DFT results

Formula  Space group  System  Theory  Remark  Result
β-Si3N4(0001) surface with 6.0 NH2 and 6.0 NH groups per nm²  -  etch step (*N)2Si(OH)2 + H2O(g) → (*N)Si(OH)3 + *NH (H2O breaking the Si-N back bond; once the site has reacted with 1 H2O; the site also has a dative bond to *NH2), 1.50 nm² cell  ωB97M-V//r2SCAN+rVV10  r2SCAN+rVV10 missed its lab check on barriers; a higher saddle may lie on the way; a lower path may exist; other bonds change too  reverse reaction barrier 2.14 eV
the reaction CHNH* → CNH* + H* on Si-terminated hexagonal MoSi2(10-11)  -  -  optB88-vdW//rev-vdW-DF2  not checked against measurements  reaction energy E_rxn, non-interacting separate adsorbates 0.42 eV
W  Im-3m  free-standing 1.04 nm diameter [110] nanowire, 24 atoms per repeat  PBEsol on rescaled r2SCAN geometries  not checked against measurements  excess energy with respect to bulk at 0 K 1.501 eV atom⁻¹; energy relative to bulk, normalised to the nominal surface area (T = 0 K) 3.97 J m⁻²
non-polar orthorhombic (Pbcn) HfO2 with Si on 6.25% of the cation sites  -  clamped to the polar phase's (001) plane at -3% biaxial strain, in its own lowest orientation, one quasi-random Hf30Si2O64 cell  HSE06 on r2SCAN+rVV10 geometries  not checked against measurements  calculated energy band gap (counting any defect levels) 6.29 eV
antipolar orthorhombic (Pbca) HfO2 with Al on 6.25% of the cation sites and compensating vacancies on 1.56% of the O sites  -  clamped to the polar phase's (001) plane at -2% biaxial strain, in its own lowest orientation, one quasi-random Hf30Al2O63 cell  DFT (r2SCAN)  not checked against measurements  shortest edge length of the pseudo-cubic unit cell 4.910 angstrom; intermediate-length cell edge in the pseudocubic setting 5.139 angstrom; pseudocubic long-axis length 5.204 angstrom
amorphous InGaZnO_x (In/Ga/Zn molar ratio 10/1/1)  -  In atom (bonded to 6 O; 3.31 Å from the defect) at an O vacancy holding two H (charge 0; as two H on metals; the missing O was bonded to 4 In; nearest metals In at 2.1 Å, In at 2.2 Å, In at 2.3 Å, In at 2.3 Å and In at 3.4 Å)  HSE06 on r2SCAN geometries  such values missed their lab check, which had only other elements; a learned potential made the glass; the sign means little, as η is near 1  ¹¹⁵In quadrupolar coupling constant C_Q 137 MHz
cleavage of the Si–O bond in Si(CH3)(OH)2-OSi(OH)3, a molecular model of low-k organosilicate glass, by aqueous HF  -  3 further explicit waters, etchant at 1 mol/L, associative path  ωB97M-V/SMD//B3LYP-D4  this method missed its lab check  G_rel of the reactant complex (RC) at 25 °C, with the infinitely separated reactants set to zero 17.9 kJ/mol; Gibbs free energy of the first transition state (Si-F bond formation) relative to the separated reactants at 25 °C 75.2 kJ/mol; Gibbs energy of the addition intermediate at 25 °C measured from the isolated reactants 53.7 kJ/mol; ΔG(TS2, Si–O cleavage + H transfer) vs. separated reactants at 25 °C 55.8 kJ/mol; free energy of the product complex with respect to the isolated reactants at 25 °C 6.7 kJ/mol
polar orthorhombic (Pca21) ZrO2  -  (001) film at +3% biaxial strain, uniform polarization reversal with oxygen crossing the cation planes, through Pbcm  r2SCAN+rVV10  not checked against measurements  barrier height for polarization switching 143.6 meV per formula unit; ½ΔP on switching, c-axis component 73.0 μC/cm2